Computed values

CoRuNi2Ge4 (Pm) by DFT (PBE) (remark: doubtful: it includes the strain energy of another functional's geometry) => energy of formation -0.25 eV/atom
CaMn2O4 (I41/a) by r2SCAN meta-GGA (remark: not the ground state) => energy of formation -2.46 eV/atom